Calculated properties

Task: estimate the G0W0 with the Bethe-Salpeter equation (from r2SCAN) result for LiBS3 (Pnma).
Answer: lowest zero-momentum exciton energy E_X (G0W0/BSE) 2.71 eV and theoretical exciton binding energy included in the optical gap 0.47 eV